According to r²SCAN ΔSCF on r²SCAN+rVV10 geometries, a surface Al atom (bonded to 2 F and 2 O, and to F of the adsorbate; 1.0 Å below the adsorbate-free surface's top heavy atom) beside reacted F2 (split into 2 × F (on Al)) on Al2O3 (amorphous, 7.2 surface F per nm²) (adsorbate coverage of 0.90 per nm²) (remark: its lab check passed, but had no case like this; one small patch, and a learned potential made the glass; the surface is metastable, as it has a lower form; its calibration, in a metal, may not carry over; other products may be lower) has an Al 2p3/2 core ionization energy (relative to the vacuum level of the surface with no adsorbate, calibrated using one experimental peak) of 81.54 eV.